[DFT-HSE06] B2 Mn1 O6 Sr1 (space group No. 148), moments aligned in the same direction: net spin moment = 0.30 μB/atom